| crystal | space group | functional | remark | formation energy per atom [eV atom⁻¹] |
|---|---|---|---|---|
| Sn2ZrSe6 | R-3 | r2SCAN+D3(BJ) | - | -0.75 |
| SnZrS2Te2 | Cm | DFT-r2SCAN | doubtful: it includes the strain energy of another functional's geometry | -0.83 |